According to BEEF-vdW, germanium on the arsenic site in tetragonal BaMn2PAs (I4mm) (site fraction 1/5) has a spin polarization near the Fermi level of -21.18 %, a net spin magnetization integrated over the cell of 19.16 μ_B and a maximum site-projected spin moment of 2.125 μ_B.

At the PET-OMAD-S (machine-learned potential) level, triclinic Cu5SbAs2Se8 (P1) (dopants far apart) shows a pair binding energy (negative = bound) of -0.691 eV.